Calculated properties

formula; space group; system; theory; remark; result
orthorhombic YSc7N8; Pmmm; aluminum replacing scandium (AlSc) (site 3 of 4), 1 in every 14 substituted; r²SCAN+D3(BJ); -; energy of substitution 2.73 eV
orthorhombic strontium peroxide; Cmcm; yttrium replacing strontium (YSr), 1 in every 12 substituted; r2SCAN; -; "calculated max. energy gap near EF 1.555 eV; calculated gap between the highest occupied and lowest unoccupied levels 1.555 eV"
Al2Cu; P21/m; -; r2SCAN; -; shortest interatomic contact 2.570 Å
Cd5ZnS4Se2; Pmm2; Al substituting for Cd (next to 2 S and 2 Se), 1 in 20; r2SCAN; -; "a-axis lattice constant 4.148 Å; unit-cell edge length b 12.51 Å; cell length c 5.869 Å; doped-site bond distance d_avg, averaged over the 4 nearest neighbours 2.361 Å; change in average atomic volume -0.191 %"
monoclinic RhPt2Ge4; C2/m; (010) surface plane, 5.0 Å slab; PBEsol; -; N(E) within ~0.2 eV of EF 0.525 states/eV per atom
CuZrI6; C2; neutral Zr vacancy, 32-atom cell, from the pure elements; BEEF-vdW; doubtful: it includes the strain energy of another functional's geometry; defect formation enthalpy ΔHf 5.99 eV
trigonal SnPtSe4; P-3m1; bismuth replacing selenium (BiSe) (site 4 of 4), 1 in every 24 substituted; rVV10; -; "a-axis lattice constant 3.896 Å; cell length c 22.19 Å; doped-site bond distance d_avg, averaged over the 3 nearest neighbours 3.098 Å; change in average atomic volume 0.424 %"
cubic ScCoGa3; Pm-3m; silicon replacing gallium (SiGa) (14-fold site), 1 in every 18 substituted; LDA; doubtful: it includes the strain energy of another functional's geometry; energy of substitution 0.08 eV
orthorhombic WTi2VO8; Cmmm; phosphorus replacing oxygen (P_O) (next to 2 Ti and 1 V), 1 in every 16 substituted; vdW-DF-cx; not the ground state; "N(E) within ~0.4 eV of EF 0.428 states/eV per atom; spin polarization near EF 45.41 %; net magnetic moment of the simulation cell (spin only) 4.962 μB; largest atomic spin magnetic moment 2.217 μB"
monoclinic Ca2ZnNAs; P21/m; (100) surface plane, 19.0 Å slab; SevenNet-0 (machine-learned potential); -; surface energy γ 0.56 J/m²
monoclinic PtSe4; P21/c; ultrathin sheet, 2-layer; rVV10; -; cleavage energy 0.48 J/m²
rhombohedral MgLa2GeO6; R-3; yttrium replacing lanthanum (YLa), 1 in every 8 substituted; CAM-B3LYP; -; "calculated max. energy gap near EF 9.448 eV; calculated gap between the highest occupied and lowest unoccupied levels 9.448 eV"
triclinic Ir3Zn7; P-1; mercury replacing zinc (HgZn) (site 4 of 4), 1 in every 21 substituted; HSE06; -; energy of substitution 0.84 eV
tetragonal Y4AgAl3; P4/mmm; -; EV93; -; N(E) within ~0.2 eV of EF 0.590 states/eV per atom
monoclinic ordered In0.5Al0.5Cl3; C2; ultrathin sheet, 1L; rVV10; -; ΔHf -1.44 eV per atom
rhombohedral Hf2AlN; R-3m; (11-20) surface plane, 9.5 Å slab; SOGGA; doubtful: it includes the strain energy of another functional's geometry; surface energy γ 2.24 J/m²